An interstitial F atom in monoclinic hafnium(IV) oxide (charge -1, C1 symmetry) was studied in PBEsol at r2SCAN's lattice, where its length of the shortest F–Hf bond at the defect center equals 2.132 Å.